DFT results

TaTi$_{2}$ (#227) was studied in PBEsol, where its C44 equals 3.36 GPa, its maximum site-projected spin moment equals 0.529 Bohr magnetons, its ν (Hill average) equals 0.469, its v$_{L}$ (polycrystal) equals 4.046 km/s, its polycrystalline shear wave velocity equals 0.985 km/s and its θ$_{D}$ from elastic constants equals 130.8 K.

TlInCl6 (C2) (-3.6% biaxial strain in the (001) plane, other dimensions held) was studied in HSE06+D3, where its avg. NN distance r$_{NN}$ equals 2.522 angstrom, its minimum distance from Cl to its nearest neighbors equals 2.513 angstrom and its longest Cl bond length in the first coordination shell equals 2.579 angstrom.